First-principles data

We ran r2SCAN+U on Ba3Fe2WO9 (space group P63mc) and found that its magnetic moment per atom is 0.0 μB/atom.
We ran r2SCAN+U on Tl3TiF6 (space group Immm) and found that its saturation magnetization is 0.059 T.
We ran r2SCAN+rVV10 on Eu3SnI8 (space group R-3m) and found that its in-plane electron effective mass m*_ab is 0.30 m_0.
We ran r2SCAN on LaPdGeP (space group P4/nmm) and found that its theoretical E_gap is 0.0 eV.
When ordered K0.8Na0.2F (space group R-3m) is calculated with r2SCAN shifted to the HSE06 gap, the direct optical absorption onset E_onset at 1 μm⁻¹ is 8.24 eV, the theoretical optical absorption onset relative to E_g is 0.05 eV, the direct optical absorption onset E_onset at 10 μm⁻¹ is 8.95 eV, the absorption coefficient at 589 nm from direct transitions is 0.00 per μm and the ideal solar cell efficiency for a 0.5 μm thick absorber with direct absorption only is 0.0 %.
We ran r2SCAN+rVV10 shifted to the HSE06 gap on KAgZnBr4 (space group P21/m) and found that its n(0) is 1.86, its clamped-ion dielectric permittivity ε(∞) is 3.46, its RI at 589 nm is 1.90, its Δn (long-wavelength limit) is 0.040, its birefringence value (Δn) at λ = 589 nm is 0.041 and its constringence is 30.
We ran r2SCAN on Ir6Zn5Si (space group Immm) and found that its Ir 5d PDOS per atom integrated over occupied states is 8.4, its occupied Ir 5d band center relative to the Fermi level is -2.65 eV, its Zn 3d PDOS per atom integrated over occupied states is 10, its occupied Zn 3d band center relative to the Fermi level is -6.99 eV, its Si 3p PDOS per atom integrated over occupied states is 2.9 and its occupied Si 3p band center relative to the Fermi level is -5.21 eV.
When YAuTe2 (space group Ima2) is calculated with r2SCAN+rVV10, the mean Bader effective charge Q_B of Y is 1.82 e, the mean Bader effective charge Q_B of Au is -0.44 e and the mean Bader effective charge Q_B of Te is -0.69 e.